DFT results

Au2SiSe3 in Cc by PET-OMat-S+D3(BJ) (machine-learned potential) → volume per atom 23.0 Å3/atom
BiSb3S3Te3 in Imm2, external pressure of 2 GPa by GGA-PBEsol → volume per atom 25.8 Å3/atom